{"formula": "NbSbF10", "sg": "P-1, #2", "xc": "r2SCAN+rVV10", "F 2p orbital occupancy per atom": 5.5, "centroid of the occupied F 2p PDOS (E_VBM = 0) [eV]": -1.64}
{"formula": "ZnTiNb2O8", "sg": "P2, #3", "xc": "r2SCAN meta-GGA", "O 2p orbital occupancy per atom": 4.9, "centroid of the occupied O 2p PDOS (E_VBM = 0) [eV]": -2.51}
{"formula": "La2Pt4GaSb3", "sg": "P-4m2, #115", "xc": "r2SCAN meta-GGA", "La 5d orbital occupancy per atom": 2.2, "DOS-weighted average of E − EF over occupied La 5d states [eV]": -2.63, "La 4f orbital occupancy per atom": 0.2, "DOS-weighted average of E − EF over occupied La 4f states [eV]": -1.89, "Pt 5d orbital occupancy per atom": 9.1, "DOS-weighted average of E − EF over occupied Pt 5d states [eV]": -3.75}
{"formula": "ordered YAgSe1.5S0.5", "sg": "Cm, #8", "xc": "r2SCAN meta-GGA", "Ag 4d orbital occupancy per atom": 9.8, "centroid of the occupied Ag 4d PDOS (E_VBM = 0) [eV]": -3.76, "Y 4d orbital occupancy per atom": 1.8, "Se 4p orbital occupancy per atom": 4.8, "centroid of the occupied Se 4p PDOS (E_VBM = 0) [eV]": -2.74, "S 3p orbital occupancy per atom": 4.8}